At the r²SCAN level, lithium tantalum oxide (Li3TaO4) in I-43m shows a net spin moment of 0.0 μB per atom.

At the GGA-PBEsol level, YRu2P2 in I4/mmm shows a net spin moment of 0.0 μB per atom.

According to r²SCAN, praseodymium zirconium germanide (PrZrGe) in I4/mmm (remark: 4f moments left out) has a net spin moment of 0.5 μB per atom.

At the r2SCAN+rVV10 level, Cs2YbI2F2 in I4/mmm shows a net spin moment of 0.0 μB per atom.

At the r2SCAN+rVV10 level, zincblende MgSe shows a net spin moment of 0.0 μB per atom.

At the r²SCAN level, aluminum tungsten nitride (AlWN3) in Cc shows a net spin moment of 0.0 μB per atom.

At the rev-vdW-DF2 level, rubidium mercury fluoride (Rb2HgF4) in I4/mmm shows a net spin moment of 0.0 μB per atom.

At the r²SCAN level, the Pd-Pb compound Pd4Pb in I4/m shows a net spin moment of 0.0 μB per atom.